Computed values

At the TASK level, an ultrathin sheet of Ga4TeS3 [Cm] (1 layer) (remark: doubtful) shows an electron affinity χ of 2.9 eV. According to rev-vdW-DF2, a (11-20)-oriented surface of Li2TiN2 [P-3m1] (4.6 Å film) has an electron affinity χ of 3.1 eV. At the DFT-PBEsol level, a (001)-oriented surface of CaSe2O5 [C2/c] (10.7 Å film) shows an electron affinity χ of 3.2 eV. At the optB88-vdW level, a (11-20)-oriented surface of SrPdF6 [R-3m] (14.5 Å film) shows an electron affinity χ of 6.6 eV. According to DFT-PBEsol, a (11-20)-oriented surface of MgHg2ZnTe4 [R3m] (4.5 Å film) has an electron affinity χ of 3.5 eV. According to HSEsol, a (001)-oriented surface of CdZrF6 [Fm-3m] (4.2 Å film) has an electron affinity χ of 4.1 eV. According to rVV10, an ultrathin sheet of In2S3 [Cmc21] (1 layer) has an electron affinity χ of 5.3 eV. At the HLE17 level, the (110) surface of Al2NP [Pmc21] (6.0 Å film) shows an electron affinity χ of 3.9 eV. According to DFT-PBEsol, a (10-11)-oriented surface of A-La2O3 (11.8 Å film) has an electron affinity χ of 1.1 eV. When La2O3 (P-3m1) is measured, the electron affinity is 1.9 eV. At the DFT (LDA) level, a (100)-oriented surface of Cd3Zn2S3Te2 [I-4m2] (4.2 Å film) shows an electron affinity χ of 3.8 eV. According to DFT-r2SCAN, a (100)-oriented surface of Ga2AlN2P [Imm2] (10.2 Å film) has an electron affinity χ of 3.6 eV. At the r2SCAN+D3(BJ) level, an ultrathin sheet of CdI2-type VBr2 [P-3m1] (1 layer) (remark: not the ground state) shows an electron affinity χ of 3.0 eV. According to DFT-HSE06, the (11-20) surface of Rb2KAs [P63/mmc] (14.6 Å film) has an electron affinity χ of 2.4 eV. At the DFT (LDA) level, a (100)-oriented surface of HgS [Pmn21] (9.6 Å film) shows an electron affinity χ of 5.4 eV. At the vdW-DF level, an ultrathin sheet of ZrSSe [P2/m] (1 layer) shows an electron affinity χ of 5.3 eV. According to WC, a (100)-oriented surface of LuBiO3 [Pnma] (12.2 Å film) has an electron affinity χ of 3.2 eV. At the DFT (LDA) level, an ultrathin sheet of Cu2ZrS3 [P21/m] (3 layers) shows an electron affinity χ of 5.0 eV. According to DFT-r2SCAN, a (100)-oriented surface of InAl2NP2 [Imm2] (7.5 Å film) has an electron affinity χ of 3.8 eV. At the DFT-PBEsol level, a (100)-oriented surface of In2PAs [Pmn21] (10.6 Å film) shows an electron affinity χ of 4.1 eV. According to DFT-HSE06, a (001)-oriented surface of SrPS4 [P-1] (14.9 Å film) has an electron affinity χ of 3.2 eV. At the HISS level, the (100) surface of CdSn4Te5 [I4] (9.8 Å film) (remark: doubtful: this k-mesh is coarse for a metal) shows an electron affinity χ of 3.9 eV. According to HISS, a (110)-oriented surface of Cu2CdSiS2Se2 [Fmm2] (11.1 Å film) has an electron affinity χ of 4.7 eV. According to DFT-PBEsol, a (110)-oriented surface of SrSn2Te3 [Pmc21] (12.1 Å film) has an electron affinity χ of 3.5 eV. According to DFT-PBEsol, a (100)-oriented surface of CsPbBr3 [Cmcm] (4.5 Å film) has an electron affinity χ of 2.9 eV. According to r2SCAN+rVV10, an ultrathin sheet of Nb3TeCl7 [P-3m1] (1 layer) (remark: doubtful) has an electron affinity χ of 4.7 eV. According to DFT-HSE06, a (11-20)-oriented surface of GaAl3N2P2 [P3m1] (3.5 Å film) has an electron affinity χ of 2.8 eV. At the DFT (LDA) level, a (100)-oriented surface of NaO2Cl [C2/c] (11.6 Å film) shows an electron affinity χ of 2.6 eV. At the HSE06+D3(BJ) level, an ultrathin sheet of Zr2SSeTe2 [Pm] (4 layers) (remark: doubtful) shows an electron affinity χ of 4.8 eV. According to HISS, a (001)-oriented surface of HfFe4Ge6 [I-42m] (8.6 Å film) has an electron affinity χ of 4.7 eV. According to DFT-r2SCAN, a (010) surface slab of Tl2Se5 (about 12 Å thick, with Te for the outermost Se) has an electron affinity χ of 4.3 eV. At the DFT-PBEsol level, the (110) surface of SiS2 [Pna21] (13.9 Å film) shows an electron affinity χ of 5.0 eV. According to r2SCAN+D3(BJ)-ATM, a (11-20)-oriented surface of CaHfO3 [R-3] (5.5 Å film) has an electron affinity χ of 1.9 eV.